Crystal & Case & Functional & Remark & Result \\
\hline
In-Ga-Zn oxide (amorphous, 4:1:1 metal atomic ratio) & In atom (neighbours O at 2.15, 2.16, 2.18, 2.26, 2.28 and 2.31 Å; nearest metal In at 3.14 Å; 2.4 Å from the defect) at an O vacancy with one H 4.2 Å away (charge 0; as H on metal; the missing O was bonded to 1 In and 2 Ga; the metals nearest to the vacant site are In at 1.9 Å, Zn at 2.0 Å, In at 2.4 Å, In at 2.5 Å and Ga at 3.4 Å) & r²SCAN & a learned potential made the glass; the structure isn't a minimum in HSE06; this form is never the stable one in HSE06 & spin-up minus spin-down s-electron count in the atomic PAW sphere -0.001 electrons; p-orbital spin population in the atom's PAW sphere -0.001 electrons; d-orbital spin population in the atom's PAW sphere 0.001 electrons \\
amorphous GaZnO_x (Ga/Zn = 2/1) & O atom (neighbours Ga at 1.83 Å (which has 3 O), Ga at 1.88 Å (4 O), Zn at 2.17 Å (4 O); 3.16 Å from the defect) at an O vacancy holding one H (charge 0; as H on metal; the missing O was bonded to 2 Ga and 2 Zn; nearest metals Ga at 1.8 Å, Ga at 2.0 Å, Zn at 2.1 Å, Zn at 2.7 Å and Zn at 2.8 Å) & r²SCAN & a learned potential made the glass; this form is never the stable one in HSE06 & spin-up minus spin-down s-electron count in the atomic PAW sphere 0.006 electrons; p-orbital spin population in the atom's PAW sphere 0.032 electrons \\
amorphous InGaO_x (In/Ga = 1/5) & O atom (neighbours Ga at 1.86 Å (which has 5 O), In at 2.06 Å (6 O), In at 2.06 Å (3 O); 3.83 Å from the defect) at an O vacancy (charge +1; the missing O was bonded to 1 In and 2 Ga; nearest metals In at 2.1 Å, Ga at 2.2 Å, Ga at 2.4 Å, Ga at 2.8 Å and Ga at 2.8 Å) & LAK on r2SCAN geometries & a learned potential made the glass; this form is never the stable one in HSE06 & spin-up minus spin-down s-electron count in the atomic PAW sphere 0.008 electrons; p-orbital spin population in the atom's PAW sphere 0.061 electrons \\
amorphous InGaO_x (In/Ga = 2/1) & H atom (neighbours Ga at 1.61 Å (which has 3 O), In at 2.07 Å (4 O); nearest O at 2.46 and 2.53 Å) at an O vacancy holding one H (charge 0; as H on metal; the missing O was bonded to 2 In and 2 Ga; nearest metals In at 1.8 Å, Ga at 2.1 Å, In at 2.5 Å, Ga at 2.9 Å and In at 3.0 Å) & r²SCAN & a learned potential made the glass; it may ionize in a larger cell; this form is never the stable one in HSE06 & spin-up minus spin-down s-electron count in the atomic PAW sphere 0.027 electrons \\